{"compound": "amorphous InGaZnO4", "system": "O atom (bonded to 1 In, 1 Ga and 1 Zn; 3.33 Å from the defect) at interstitial H (charge -1; as a hydroxyl; nearest metals Ga at 2.3 Å, Ga at 2.5 Å, Zn at 2.8 Å, In at 2.9 Å and In at 3.0 Å)", "method": "r²SCAN", "remark": "such values missed their lab check; a learned potential made the glass; it may ionize in a larger cell; metals trap two of the electrons, and in HSE06 such forms are almost never as stable as charge +1; includes a lasting rearrangement of the glass", "quadrupole coupling C_Q of ¹⁷O [MHz]": 5.47, "field-gradient asymmetry η": 0.50}